First-principles data

DFT-r2SCAN predicts that MgIn2Sn (space group P4mm) has an electron occupation of the 5p subshell per tin atom of 2.8 and a centre of gravity of the occupied Sn 5p states with respect to the Fermi energy of -3.01 eV.

r2SCAN+U gives monoclinic Mn2ZnCuBa2F14 (space group C2/c, no. 15) an electron occupation of the 5p subshell per barium atom of 6.0, a centroid of the occupied Ba 5p PDOS (E_VBM = 0) of -10.40 eV, an electron occupation of the 3d subshell per copper atom of 9.1, a centroid of the occupied Cu 3d PDOS (E_VBM = 0) of -3.31 eV, an electron occupation of the 3d subshell per zinc atom of 10 and a centroid of the occupied Zn 3d PDOS (E_VBM = 0) of -4.67 eV.

r2SCAN+rVV10 gives monoclinic CdRb2AsH (space group P2_1/m, no. 11) an electron occupation of the 4p subshell per arsenic atom of 4.7, a centroid of the occupied As 4p PDOS (E_VBM = 0) of -0.80 eV, an electron occupation of the 1s subshell per hydrogen atom of 1.6 and a centroid of the occupied H 1s PDOS (E_VBM = 0) of -3.25 eV.

DFT-r2SCAN gives AgSn5As4 (space group I4/mmm) an electron occupation of the 4d subshell per silver atom of 9.8, a centre of gravity of the occupied Ag 4d states with respect to the Fermi energy of -5.09 eV, an electron occupation of the 5s subshell per tin atom of 1.6, a centre of gravity of the occupied Sn 5s states with respect to the Fermi energy of -6.73 eV, an electron occupation of the 5p subshell per tin atom of 2.2 and an electron occupation of the 4s subshell per arsenic atom of 1.7.

r2SCAN+rVV10 gives monoclinic BaSb2S4 (space group Cc, no. 9) an electron occupation of the 5p subshell per barium atom of 6.0, a centroid of the occupied Ba 5p PDOS (E_VBM = 0) of -12.35 eV, an electron occupation of the 5s subshell per antimony atom of 1.9, a centroid of the occupied Sb 5s PDOS (E_VBM = 0) of -7.98 eV, an electron occupation of the 5p subshell per antimony atom of 2.4 and an electron occupation of the 3p subshell per sulfur atom of 4.8.

r2SCAN+rVV10 predicts that C9H10AgClN6O4 (space group P-1) has an electron occupation of the 2p subshell per nitrogen atom of 3.3, a centroid of the occupied N 2p PDOS (E_VBM = 0) of -4.67 eV, an electron occupation of the 1s subshell per hydrogen atom of 0.6, a centroid of the occupied H 1s PDOS (E_VBM = 0) of -6.25 eV, an electron occupation of the 3p subshell per chlorine atom of 1.4 and a centroid of the occupied Cl 3p PDOS (E_VBM = 0) of -8.46 eV.

r2SCAN+U predicts that Sr2FeO4 (space group I4/mmm) has an electron occupation of the 3d subshell per iron atom of 5.6, a centre of gravity of the occupied Fe 3d states with respect to the Fermi energy of -6.28 eV, an electron occupation of the 2p subshell per oxygen atom of 5.2 and a centre of gravity of the occupied O 2p states with respect to the Fermi energy of -2.67 eV.

r2SCAN+U predicts that KMnPuCl6 (space group P-31c) has an electron occupation of the 3p subshell per potassium atom of 6.0, a centroid of the occupied K 3p PDOS (E_VBM = 0) of -12.68 eV, an electron occupation of the 3d subshell per manganese atom of 5.2, a centroid of the occupied Mn 3d PDOS (E_VBM = 0) of -3.37 eV, an electron occupation of the 6d subshell per plutonium atom of 1.7 and an electron occupation of the 5f subshell per plutonium atom of 5.2.

DFT-r2SCAN gives orthorhombic GaAuPd4 (space group Cmmm, no. 65) an electron occupation of the 4d subshell per palladium atom of 9.4, a centre of gravity of the occupied Pd 4d states with respect to the Fermi energy of -2.49 eV, an electron occupation of the 5d subshell per gold atom of 9.6, a centre of gravity of the occupied Au 5d states with respect to the Fermi energy of -4.51 eV, an electron occupation of the 4s subshell per gallium atom of 1.2 and a centre of gravity of the occupied Ga 4s states with respect to the Fermi energy of -6.81 eV.

DFT-r2SCAN gives triclinic NaB4O8H5F2 (space group P-1, no. 2) an electron occupation of the 1s subshell per hydrogen atom of 0.4, a centroid of the occupied H 1s PDOS (E_VBM = 0) of -5.96 eV, an electron occupation of the 2p subshell per boron atom of 1.0, a centroid of the occupied B 2p PDOS (E_VBM = 0) of -4.38 eV, an electron occupation of the 2p subshell per oxygen atom of 4.9 and a centroid of the occupied O 2p PDOS (E_VBM = 0) of -2.68 eV.

r2SCAN+rVV10 predicts that triclinic AuTeI3 (space group P1, no. 1) has an electron occupation of the 5d subshell per gold atom of 9.7, a centroid of the occupied Au 5d PDOS (E_VBM = 0) of -2.82 eV, an electron occupation of the 5s subshell per tellurium atom of 2.0, a centroid of the occupied Te 5s PDOS (E_VBM = 0) of -11.40 eV, an electron occupation of the 5p subshell per tellurium atom of 3.6 and a centroid of the occupied Te 5p PDOS (E_VBM = 0) of -3.49 eV.

r2SCAN+U gives orthorhombic TaFeO4 (space group Pna2_1, no. 33) an electron occupation of the 3d subshell per iron atom of 5.6, a centroid of the occupied Fe 3d PDOS (E_VBM = 0) of -5.55 eV, an electron occupation of the 5d subshell per tantalum atom of 2.3, a centroid of the occupied Ta 5d PDOS (E_VBM = 0) of -4.12 eV, an electron occupation of the 2p subshell per oxygen atom of 5.0 and a centroid of the occupied O 2p PDOS (E_VBM = 0) of -2.75 eV.

DFT-r2SCAN gives orthorhombic Nd2NCl2F (space group Ibam, no. 72) an electron occupation of the 5d subshell per neodymium atom of 1.5, a centroid of the occupied Nd 5d PDOS (E_VBM = 0) of -2.87 eV, an electron occupation of the 2p subshell per nitrogen atom of 4.0, a centroid of the occupied N 2p PDOS (E_VBM = 0) of -0.88 eV, an electron occupation of the 3p subshell per chlorine atom of 5.5 and a centroid of the occupied Cl 3p PDOS (E_VBM = 0) of -3.41 eV.

DFT-r2SCAN gives hexagonal InZnHo (space group P6_3/mmc, no. 194) an electron occupation of the 5p subshell per indium atom of 2.9 and a centre of gravity of the occupied In 5p states with respect to the Fermi energy of -2.23 eV.

r2SCAN+rVV10 gives triclinic PuTl2Te2O8 (space group P-1, no. 2) an electron occupation of the 5f subshell per plutonium atom of 4.8, a centroid of the occupied Pu 5f PDOS (E_VBM = 0) of -2.03 eV, an electron occupation of the 5s subshell per tellurium atom of 1.3, a centroid of the occupied Te 5s PDOS (E_VBM = 0) of -8.36 eV, an electron occupation of the 5p subshell per tellurium atom of 1.9 and a centroid of the occupied Te 5p PDOS (E_VBM = 0) of -4.20 eV.

DFT-r2SCAN gives monoclinic PtLaO3 (space group P2_1/m, no. 11) an electron occupation of the 5d subshell per lanthanum atom of 1.1, a centre of gravity of the occupied La 5d states with respect to the Fermi energy of -3.63 eV, an electron occupation of the 4f subshell per lanthanum atom of 0.2, a centre of gravity of the occupied La 4f states with respect to the Fermi energy of -2.49 eV, an electron occupation of the 5d subshell per platinum atom of 7.9 and a centre of gravity of the occupied Pt 5d states with respect to the Fermi energy of -2.99 eV.